DFT results

With r²SCAN, we obtain for the S–vacancy complex (S(O)–Va(O)) in baddeleyite-type hafnium oxide (remark: a level of S_O–v_O may be missing) a metastable transition level above valence band (+5/+4) of -0.52 eV, a metastable transition level above valence band (+4/+3) of 1.25 eV, a metastable transition level above valence band (+3/+2) of 0.39 eV, a metastable transition level above valence band (0/-1) of 4.52 eV and a metastable transition level above valence band (-1/-2) of 4.54 eV.